Simulation summary

formula & system & functional & remark & zero-point correction to the adsorption energy before reaction [eV] & zero-point correction to the reaction energy (from the separated reactants to the product) [eV] \\
\hline
clean silicon (001) 2×1 surface with SB steps of the rebonded type & reaction NH3(g) → NH2* + H* (dissociative adsorption) at two neighbouring rebonded atoms at a step's foot (bare Si and bare Si), 4.73 nm² surface cell & r²SCAN+rVV10 & other bonds change too; the steps were kept buckled, though a level form with spins is lower in some methods & 0.15 & 0.00 \\